DFT results

Crystal & Case & Method & Remark & Adsorption-induced change in cell dipole moment, positive with the positive end outward [e Å] & Zero-point energy correction to the adsorption energy [eV] & Harmonic ΔS of adsorption at 250 °C and 1 bar [J/(mol K)] \\
\hline
methylated a-SiO2 representing SiOCH, with surface densities of 2.8 nm⁻² for Si-CH3 and 1.4 nm⁻² for OH & trimethylamine adsorbed, cell footprint 1.45 nm² & r2SCAN+rVV10 & one patch of a glass that a learned potential made; the slab may have a lower form & 0.23 & 0.04 & -152 \\